Computed values

superlattice built from repeated rutile TiO₂/HfO₂ (101) bilayers, 1 and 1 cation planes in turn, stress-free, space group Pc, the ideal rutile cell's axes; PBEsol on r²SCAN+rVV10 geometries (remark: not checked against measurements); average oxygen Born charge along a -2.75 e; mean oxygen dynamical effective charge along the b axis -2.85 e; mean Born effective charge Z*cc of O -3.33 e
perovskite SrTiO3, (111) film at +1% biaxial strain, space group Cc, pseudocubic axes a ≤ b ≤ c; PBEsol on r²SCAN+rVV10 geometries (remark: not checked against measurements); average oxygen Born charge along a -3.14 e; mean oxygen dynamical effective charge along the b axis -3.18 e; mean Born effective charge Z*cc of O -3.16 e
anatase TiO₂ supercell of 8 formula units with 2 Ti replaced by Ga and 1 O vacancy, lowest arrangement found, stress-free, space group C2/m, the ideal anatase cell's axes a ≤ b; PBEsol on r²SCAN+rVV10 geometries (remark: not checked against measurements; the anatase cell is probably only metastable); average oxygen Born charge along a -2.85 e; mean oxygen dynamical effective charge along the b axis -2.50 e; mean Born effective charge Z*cc of O -2.56 e
anatase TiO₂ with 1 Ti replaced by Zr in a supercell of 16 formula units, stress-free, space group P-4m2, the ideal anatase cell's axes a ≤ b; PBEsol on r²SCAN+rVV10 geometries (remark: not checked against measurements); average oxygen Born charge along a -3.24 e; mean oxygen dynamical effective charge along the b axis -3.24 e; mean Born effective charge Z*cc of O -2.83 e
TiO₂ (anatase, 8 f.u.) with La on 2 of the Ti sites and 2 H in interstitial positions, lowest arrangement found, stress-free, space group P-1, the ideal anatase cell's axes a ≤ b; PBEsol on r²SCAN+rVV10 geometries (remark: not checked against measurements; the anatase cell is partly reconstructed); average oxygen Born charge along a -2.83 e; mean oxygen dynamical effective charge along the b axis -2.62 e; mean Born effective charge Z*cc of O -2.38 e; average hydrogen Born charge along a 0.55 e; mean hydrogen dynamical effective charge along the b axis 0.45 e; mean Born effective charge Z*cc of H 0.31 e
perovskite BaZrO3, (001) film at -1% biaxial strain, space group I4/mcm, pseudocubic axes a ≤ b; PBEsol on r²SCAN+rVV10 geometries (remark: not checked against measurements); average oxygen Born charge along a -2.96 e; mean oxygen dynamical effective charge along the b axis -2.96 e; mean Born effective charge Z*cc of O -2.93 e
anatase TiO2 with 2 Gd for Ti and 1 O vacancy in 12 formula units, lowest arrangement found, stress-free, space group P1, the ideal anatase cell's axes a ≤ b; PBEsol on r²SCAN+rVV10 geometries (remark: not checked against measurements; the anatase cell is partly reconstructed); average oxygen Born charge along a -2.79 e; mean oxygen dynamical effective charge along the b axis -2.62 e; mean Born effective charge Z*cc of O -2.80 e
superlattice of alternating (100) layers of anatase TiO₂ and ZrO₂, 1 and 1 cation planes in turn, stress-free, space group P21/m, the ideal anatase cell's axes; PBEsol on r²SCAN+rVV10 geometries (remark: not checked against measurements); average oxygen Born charge along a -2.75 e; mean oxygen dynamical effective charge along the b axis -2.88 e; mean Born effective charge Z*cc of O -2.62 e